First-principles data

We ran r²SCAN on VWC2 (space group P6_3/mmc) and found that its ρ_calc is 11.02 g cm⁻³, its cohesive energy of the solid is 7.33 eV atom⁻¹ and its D(E_F) is 0.214 per eV per atom.